First-principles data

Task: estimate the DFT-PBEsol result for Zn3PbTe4 (P-43m).
Answer: ΔH$_f$ -0.24 eV atom⁻¹

Q: What does DFT (LDA) give for S$_6$Sb$_3$Sc (R$\bar{3}$, No. 148)?
A: The ΔH$_f$ is -0.71 eV atom⁻¹.

Task: estimate the MS2 result for AsNb$_2$ (I4/mmm, No. 139) (remark: doubtful: it includes the strain energy of another functional's geometry).
Answer: ΔH$_f$ -0.51 eV atom⁻¹

Task: estimate the WC result for Sb$_3$Te$_2$ (R$\bar{3}$m, No. 166) (remark: doubtful: it relaxed to a cell whose proportions differ from the given one's by over 8%).
Answer: ΔH$_f$ -0.05 eV atom⁻¹

Task: estimate the DFT (r2SCAN) result for Al$_2$Y$_3$Zn (P4/mmm, No. 123).
Answer: ΔH$_f$ -0.45 eV atom⁻¹

Q: What does DFT (r2SCAN) give for Cd2SnSe4 (I-42m)?
A: The ΔH$_f$ is -0.61 eV atom⁻¹.

Task: estimate the DFT (LDA) result for In2AlGaSe4 (I-42m).
Answer: ΔH$_f$ -0.57 eV atom⁻¹

Task: estimate the DFT (r2SCAN) result for NVW (P31m, No. 157).
Answer: ΔH$_f$ -0.62 eV atom⁻¹

Task: estimate the DFT-PBEsol result for Cu$_5$FePt$_2$ (I4/mmm, No. 139) (remark: not the ground state).
Answer: ΔH$_f$ -0.08 eV atom⁻¹

Q: What does r2SCAN+D3(BJ)-ATM give for H$_6$LuNaRu (F$\bar{4}$3m, No. 216)?
A: The ΔH$_f$ is -0.59 eV atom⁻¹.

Task: estimate the hybrid DFT (HSE06) result for RbTaF6 (Fm-3m).
Answer: ΔH$_f$ -3.40 eV atom⁻¹

Q: What does SCAN+rVV10 give for Zr3CuPtNiAl3 (P-6) (remark: doubtful: it includes the strain energy of another functional's geometry)?
A: The ΔH$_f$ is -0.89 eV atom⁻¹.

Q: What does SevenNet-l3i5 (machine-learned potential) give for MnFeInGa (Pmmm) (remark: doubtful: it relaxed to a cell whose proportions differ from the given one's by over 8%)?
A: The ΔH$_f$ is 0.11 eV atom⁻¹.

Q: What does PET-MAD-S 1.6 (machine-learned potential) give for AgAu$_4$Sb$_3$Sr$_2$ (P$\bar{4}$m2, No. 115)?
A: The ΔH$_f$ is -0.57 eV atom⁻¹.

Q: What does DFT-PBEsol give for ordered Hg$_{0.8}$Mg$_{0.2}$S (R$\bar{3}$m, No. 166)?
A: The ΔH$_f$ is -0.33 eV atom⁻¹.

Task: estimate the DFT-PBEsol result for CMoV (Cmmm, No. 65).
Answer: ΔH$_f$ -0.30 eV atom⁻¹

Q: What does TM give for Ga$_2$Mg (R$\bar{3}$m, No. 166)?
A: The ΔH$_f$ is 0.05 eV atom⁻¹.
Experiment gives Ga2Mg (phase not stated) a formation enthalpy of -34.2 kJ/mol (referred to solid Mg and solid Ga).

Q: What does DFT (r2SCAN) give for Ga$_4$NbZr (F$\bar{4}$3m, No. 216)?
A: The ΔH$_f$ is -0.37 eV atom⁻¹.

Task: estimate the r2SCAN+rVV10 result for ScCoFeGe2 (I-4m2, #119).
Answer: ΔH$_f$ -0.35 eV atom⁻¹

Q: What does MACE-MPA-0 (machine-learned potential) give for Ag$_3$Hf$_2$Rh (P4mm, No. 99)?
A: The ΔH$_f$ is -0.27 eV atom⁻¹.

Q: What does vdW-DF3-opt1 give for ZrV5Ga2N2 (Amm2)?
A: The ΔH$_f$ is -0.82 eV atom⁻¹.

Q: What does DFT (r2SCAN) give for Zr6SnSi (Pm-3)?
A: The ΔH$_f$ is -0.37 eV atom⁻¹.

Task: estimate the TM result for CsRbSn2O3 (C2) (remark: doubtful: it includes the strain energy of another functional's geometry).
Answer: ΔH$_f$ -1.54 eV atom⁻¹

Q: What does hybrid DFT (HSE06) give for AlAsBi$_4$Ga$_4$ (R3m, No. 160) (remark: doubtful: it includes the strain energy of another functional's geometry)?
A: The ΔH$_f$ is -0.08 eV atom⁻¹.

Q: What does DFT-PBEsol give for Al$_4$As$_7$Ga$_3$ (R3m, No. 160)?
A: The ΔH$_f$ is -0.38 eV atom⁻¹.

Task: estimate the MACE-MPA-0 (machine-learned potential) result for CaHfSb$_2$ (R3m, No. 160).
Answer: ΔH$_f$ -0.69 eV atom⁻¹

Q: What does DFT (LDA) give for AgAl$_3$Co$_2$ (P4/mmm, No. 123) (remark: doubtful: it includes the strain energy of another functional's geometry)?
A: The ΔH$_f$ is -0.46 eV atom⁻¹.

Task: estimate the DFT (r2SCAN) result for HLaO (R$\bar{3}$m, No. 166).
Answer: ΔH$_f$ -2.41 eV atom⁻¹

Task: estimate the DFT (LDA) result for CNV$_2$W$_2$ (I$\bar{4}$m2, No. 119) (remark: doubtful: it includes the strain energy of another functional's geometry).
Answer: ΔH$_f$ -0.52 eV atom⁻¹

Q: What does DFT (r2SCAN) give for GaSc$_3$Zn$_2$ (P4/mmm, No. 123)?
A: The ΔH$_f$ is -0.51 eV atom⁻¹.

Task: estimate the SCAN result for scandium(III) selenide (Pnma, No. 62) (remark: doubtful: it includes the strain energy of another functional's geometry).
Answer: ΔH$_f$ -1.81 eV atom⁻¹

Task: estimate the PET-OMAD-S+D3(BJ) (machine-learned potential) result for CsLiNaSb (R3m, No. 160).
Answer: ΔH$_f$ -0.46 eV atom⁻¹